formula  symmetry  theory  total energy with respect to the P63/m structure [meV/atom]
Ge3N4  I-43d  PET-OMat-S (machine-learned potential)  57.95